Computed values

Ti2AlC MAX phase by LDA → density of states within about 0.2 eV of the Fermi level 0.336 states/eV per atom
hexagonal Ti3Sn by LDA → density of states within about 0.2 eV of the Fermi level 1.018 states/eV per atom
LaAl2Ga2 (space group P-3m1) by WC → density of states within about 0.2 eV of the Fermi level 0.466 states/eV per atom
Ta2MoN3 (space group P-6) by rVV10 → density of states within about 0.2 eV of the Fermi level 0.453 states/eV per atom
CaCu2Si2 (space group I4/mmm) by PBEsol → density of states within about 0.2 eV of the Fermi level 0.301 states/eV per atom, Drude plasma energy (mean over directions) 5.896 eV, Drude plasma energy (in the basal plane) 5.512 eV, Drude plasma energy (along c) 6.598 eV, resistivity times mean free path, ρλ (mean over directions) 12.03 10⁻¹⁶ Ω m², resistivity times mean free path, ρλ (in the basal plane) 13.78 10⁻¹⁶ Ω m²
BaAlSi (space group P-6m2), in the BaAlGe lattice by RPBE → density of states within about 0.2 eV of the Fermi level 0.544 states/eV per atom, mean Fermi velocity 4.308 10⁵ m/s
TiWAl2 (space group P4/mmm) by r2SCAN → density of states within about 0.2 eV of the Fermi level 0.638 states/eV per atom, mean Fermi velocity 3.436 10⁵ m/s
hcp hafnium metal by LDA → density of states within about 0.2 eV of the Fermi level 0.804 states/eV per atom
ZrAgCuAl (space group P4mm) by LDA → density of states within about 0.2 eV of the Fermi level 0.633 states/eV per atom, mean Fermi velocity 4.397 10⁵ m/s
D022 tantalum trialuminide by PBE → density of states within about 0.2 eV of the Fermi level 0.164 states/eV per atom, mean Fermi velocity 3.476 10⁵ m/s
Ti2CGe MAX phase (space group P63/mmc), at 3 GPa by LDA → density of states within about 0.2 eV of the Fermi level 0.377 states/eV per atom
LiCoTe2 (space group R-3m) by PBE → density of states within about 0.2 eV of the Fermi level 0.490 states/eV per atom, mean Fermi velocity 2.652 10⁵ m/s